{"formula": "(100) MgZrSb surface", "sg": "P4/nmm, #129", "case": "10.8 Å thin film", "xc": "r²SCAN+rVV10", "surface formation energy [J m-2]": 1.36}
{"formula": "IrGe", "sg": "Pnma", "case": "(110) surface, 7.5 Å film", "xc": "DFT-PBEsol", "surface formation energy [J m-2]": 1.96}
{"formula": "(100) Pd13Sn2 surface", "sg": "P-1, #2", "case": "9.0 Å thin film", "xc": "DFT-PBEsol", "surface formation energy [J m-2]": 1.77}
{"formula": "(110) FeIr2Rh surface", "sg": "Pmm2, #25", "case": "8.7 Å thin film", "xc": "optB88-vdW", "remark": "not the ground state; doubtful: it includes the strain energy of another functional's geometry", "surface formation energy [J m-2]": 2.48}
{"formula": "(100) SrSiAs2O8 surface", "sg": "C2/m, #12", "case": "11.8 Å thin film", "xc": "SevenNet-l3i5+D3(BJ) (machine-learned potential)", "surface formation energy [J m-2]": 1.72}
{"formula": "MnFe3Co", "sg": "Cm", "case": "(010) surface, 3.9 Å film", "xc": "DFT-r2SCAN", "surface formation energy [J m-2]": 2.32}
{"formula": "(110) LaCoPdSb2 surface", "sg": "P4/nmm, #129", "case": "4.5 Å thin film", "xc": "r²SCAN+rVV10", "surface formation energy [J m-2]": 1.07}
{"formula": "(10-10) CoMoAs2 surface", "sg": "P63/mmc, #194", "case": "5.9 Å thin film", "xc": "r²SCAN+rVV10", "remark": "doubtful: it includes the strain energy of another functional's geometry", "surface formation energy [J m-2]": 1.94}
{"formula": "(001) Zr2N2O surface", "sg": "C2/m, #12", "case": "12.2 Å thin film", "xc": "MACE-MPA-0+D3(BJ) (machine-learned potential)", "surface formation energy [J m-2]": 1.33}
{"formula": "(11-20) NiAl5 surface", "sg": "P-3m1, #164", "case": "4.2 Å thin film", "xc": "DFT-HSE06", "remark": "doubtful: it includes the strain energy of another functional's geometry", "surface formation energy [J m-2]": 1.26}
{"formula": "(001) Zr2O surface", "sg": "P42/mnm, #136", "case": "6.5 Å thin film", "xc": "r²SCAN+D3(BJ)-ATM", "surface formation energy [J m-2]": 2.08}
{"formula": "(101) Nb3B2 surface", "sg": "P4/mbm, #127", "case": "8.7 Å thin film", "xc": "DFT-HSE06", "remark": "doubtful: it includes the strain energy of another functional's geometry", "surface formation energy [J m-2]": 3.64}
{"formula": "(0001) SmOF surface", "sg": "R-3m, #166", "case": "6.4 Å thin film", "xc": "DFT-r2SCAN", "remark": "doubtful: the cells may be in different spin or electronic states, so their differences needn't come from the stated change", "surface formation energy [J m-2]": 1.04}
{"formula": "(11-20) Y2InP surface", "sg": "R-3m, #166", "case": "3.9 Å thin film", "xc": "DFT-PBEsol", "surface formation energy [J m-2]": 1.23}
{"formula": "(001) HfSnO4 surface", "sg": "P2/c, #13", "case": "10.5 Å thin film", "xc": "r²SCAN+D3(BJ)", "surface formation energy [J m-2]": 1.90}
{"formula": "PdAu2", "sg": "R-3m", "case": "(10-11) surface, 3.7 Å film", "xc": "DFT-HSE06", "remark": "doubtful: it includes the strain energy of another functional's geometry", "surface formation energy [J m-2]": 1.25}
{"formula": "(100) La3Ni surface", "sg": "Pnma, #62", "case": "7.0 Å thin film", "xc": "DFT-r2SCAN", "surface formation energy [J m-2]": 0.90}
{"formula": "(10-10) CaCuBi surface", "sg": "P63mc, #186", "case": "8.0 Å thin film", "xc": "DFT-r2SCAN", "surface formation energy [J m-2]": 0.84}
{"formula": "(100) CdSn2Te3 surface", "sg": "I4/mmm, #139", "case": "4.4 Å thin film", "xc": "DFT-r2SCAN", "surface formation energy [J m-2]": 0.14}
{"formula": "SrMg2PtIn", "sg": "I4mm", "case": "(100) surface, 8.7 Å film", "xc": "DFT (LDA)", "remark": "doubtful: it includes the strain energy of another functional's geometry", "surface formation energy [J m-2]": 1.03}
{"formula": "Sc3CoIn2", "sg": "P4/mmm", "case": "(110) surface, 9.0 Å film", "xc": "DFT-r2SCAN", "surface formation energy [J m-2]": 1.32}
{"formula": "(010) Cu2GeS3 surface", "sg": "Fdd2, #43", "case": "16.7 Å thin film", "xc": "DFT-r2SCAN", "surface formation energy [J m-2]": 0.46}
{"formula": "YCuPb", "sg": "P63mc", "case": "(10-10) surface, 11.8 Å film", "xc": "PET-OMAD-S (machine-learned potential)", "surface formation energy [J m-2]": 1.36}
{"formula": "(001) Ca3CrN3 surface", "sg": "Cmcm, #63", "case": "5.0 Å thin film", "xc": "r²SCAN+rVV10", "remark": "doubtful: it includes the strain energy of another functional's geometry", "surface formation energy [J m-2]": 0.99}
{"formula": "(100) SbTeSe surface", "sg": "C2/m, #12", "case": "12.5 Å thin film", "xc": "DFT-HSE06", "remark": "doubtful: it includes the strain energy of another functional's geometry", "surface formation energy [J m-2]": 0.29}
{"formula": "(110) CoPt5 surface", "sg": "P4/mmm, #123", "case": "7.7 Å thin film", "xc": "DFT-PBEsol", "surface formation energy [J m-2]": 2.33}
{"formula": "(110) Ni3B surface", "sg": "I-4, #82", "case": "11.8 Å thin film", "xc": "DFT-HSE06", "remark": "doubtful: it includes the strain energy of another functional's geometry", "surface formation energy [J m-2]": 2.03}
{"formula": "(101) Nb5Te4 surface", "sg": "I4/m, #87", "case": "6.8 Å thin film", "xc": "PET-OMat-S (machine-learned potential)", "surface formation energy [J m-2]": 0.96}
{"formula": "(10-10) Na3Bi surface", "sg": "P-3c1, #165", "case": "13.5 Å thin film", "xc": "r²SCAN+D4", "surface formation energy [J m-2]": 0.43}
{"formula": "PtNiCu3", "sg": "Imm2", "case": "(110) surface, 4.2 Å film", "xc": "DFT-r2SCAN", "surface formation energy [J m-2]": 1.67}
{"formula": "BaIr", "sg": "P63/mmc", "case": "(11-20) surface, 5.3 Å film", "xc": "PET-OMat-S (machine-learned potential)", "surface formation energy [J m-2]": 0.42}
{"formula": "(110) Cs2RbAsF6 surface", "sg": "Fm-3m, #225", "case": "6.6 Å thin film", "xc": "optB88-vdW", "remark": "doubtful: it includes the strain energy of another functional's geometry", "surface formation energy [J m-2]": 0.34}